NiTi7Si8 [Cm, #8] / PBEsol / minimum first-shell coordination distance d_min of Si: 2.368 Å / distance from Si to its farthest first-shell neighbor: 2.777 Å
GeSi2O6 [C2, #5] / PBEsol / minimum first-shell coordination distance d_min of Si: 1.632 Å / distance from Si to its farthest first-shell neighbor: 1.642 Å
SnSiO4 [P21] / PBE / minimum first-shell coordination distance d_min of Si: 1.627 Å / distance from Si to its farthest first-shell neighbor: 1.641 Å
Si5GeN8 [Cc] / PBEsol / minimum first-shell coordination distance d_min of Si: 1.727 Å / distance from Si to its farthest first-shell neighbor: 1.766 Å
WSiC2 [Cm, #8] / r²SCAN / minimum first-shell coordination distance d_min of Si: 1.841 Å / distance from Si to its farthest first-shell neighbor: 1.950 Å
ordered Ge0.75Si0.25O2 [C2, #5] / PBE / minimum first-shell coordination distance d_min of Si: 1.635 Å / distance from Si to its farthest first-shell neighbor: 1.637 Å
PdPt7GeSi7 [Pm, #6] / r²SCAN / minimum first-shell coordination distance d_min of Si: 2.405 Å / distance from Si to its farthest first-shell neighbor: 2.908 Å
GeSi2 [C2/m, #12] / PBE / minimum first-shell coordination distance d_min of Si: 2.358 Å / distance from Si to its farthest first-shell neighbor: 2.435 Å
Sn5Si7 [Cm] / r²SCAN / minimum first-shell coordination distance d_min of Si: 2.361 Å / distance from Si to its farthest first-shell neighbor: 2.631 Å
CoNiSi4 [C2/m] / PBEsol / minimum first-shell coordination distance d_min of Si: 2.278 Å / distance from Si to its farthest first-shell neighbor: 2.706 Å
ordered Sn0.25Ge0.125Si0.625 [Cm, #8] / PBEsol / minimum first-shell coordination distance d_min of Si: 2.371 Å / distance from Si to its farthest first-shell neighbor: 2.568 Å
Ni2CoIrSi4 [Pm, #6] / PBEsol / minimum first-shell coordination distance d_min of Si: 2.246 Å / distance from Si to its farthest first-shell neighbor: 2.703 Å
Si6C5Ge [Cm, #8] / PBE / minimum first-shell coordination distance d_min of Si: 1.859 Å / distance from Si to its farthest first-shell neighbor: 2.028 Å
SnGe2Si3N8 [Pm] / PBEsol / minimum first-shell coordination distance d_min of Si: 1.748 Å / distance from Si to its farthest first-shell neighbor: 1.816 Å
NbTiSi4 [C2/m] / r²SCAN / minimum first-shell coordination distance d_min of Si: 2.350 Å / distance from Si to its farthest first-shell neighbor: 2.841 Å
GeSi2N4 [P21/m, #11] / LDA / minimum first-shell coordination distance d_min of Si: 1.720 Å / distance from Si to its farthest first-shell neighbor: 1.742 Å
ordered Sn0.5625Si0.4375 [Cm, #8] / PBEsol / minimum first-shell coordination distance d_min of Si: 2.412 Å / distance from Si to its farthest first-shell neighbor: 2.640 Å
NiIr2CoSi4 [Pm, #6] / PBE / minimum first-shell coordination distance d_min of Si: 2.315 Å / distance from Si to its farthest first-shell neighbor: 2.755 Å
Si2CGe [Cm, #8] / PBE / minimum first-shell coordination distance d_min of Si: 1.895 Å / distance from Si to its farthest first-shell neighbor: 2.466 Å
Co4Ge7Si [C2] / PBE / minimum first-shell coordination distance d_min of Si: 2.418 Å / distance from Si to its farthest first-shell neighbor: 2.420 Å
ordered Ge0.25Si0.75O2 [C2, #5] / PBE / minimum first-shell coordination distance d_min of Si: 1.635 Å / distance from Si to its farthest first-shell neighbor: 1.648 Å
zirconium silicate [P63mc, #186], +3% (0001) biaxial strain / PBEsol (remark: doubtful) / minimum first-shell coordination distance d_min of Si: 1.634 Å / distance from Si to its farthest first-shell neighbor: 1.639 Å
ordered NiSi0.75Ge0.25 [Pm, #6] / PBE / minimum first-shell coordination distance d_min of Si: 2.280 Å / distance from Si to its farthest first-shell neighbor: 2.750 Å
ordered Zr0.5Ti0.5VCo2Si2 [Pm, #6] / PBE / minimum first-shell coordination distance d_min of Si: 2.247 Å / distance from Si to its farthest first-shell neighbor: 2.704 Å
ordered Ge1.5Si1.5N4 [Pm, #6] / PBE / minimum first-shell coordination distance d_min of Si: 1.729 Å / distance from Si to its farthest first-shell neighbor: 1.781 Å